Simulation summary

crystal  case  theory  remark  only stable charge state within the gap of amorphous InGaZnO<sub>4</sub> [e]
oxygen vacancy near the a-SiO<sub>2</sub>/a-InGaZnO<sub>4</sub> interface (model 2)  z = 3.0 Å into a-SiO<sub>2</sub> (z = 0 at interface 2), bonding neighbors: 2 Si  DFT-r2SCAN  one site in one model; shallow levels aren't counted  2
V_O with 2 added Cl near the a-Al<sub>2</sub>O<sub>3</sub>/a-InGaZnO<sub>4</sub> interface  at a depth of 0.6 Å in amorphous Al<sub>2</sub>O<sub>3</sub> from interface 1  TASK  one site in one model; shallow levels aren't counted  0.00